Crystal	Symmetry	Case	Method	Remark	Binding energy of the complex ((Mg_Zr–Mg_Zr)[-1] formed from Mg_Zr[-1] + Mg_Zr[0], energy cost of separating the pair) [eV]
monoclinic ZrO2	P21/c	Mg on Zr's site next to Mg on Zr's site	r²SCAN	the host may rearrange around Mg_Zr–Mg_Zr(-1)	1.06